Computed values

crystal & case & theory & Wiberg bond order from Y to F & lowest Wiberg bond order from Y to water & highest Wiberg bond order from Y to water \\
\hline
aqueous [YF(H2O)7]²⁺ & dodecahedral, singlet & ωB97M-V/SMD//B3LYP-D4 with no outer waters & 0.60 & 0.27 & 0.31 \\